DFT results

## Mn2I3Br in P3m1
r²SCAN+U+rVV10 shifted to the HSE06 gap results
refractive index for 589 nm light polarised normal to the c axis: 2.23
refractive index along the c axis at 589 nm: 2.16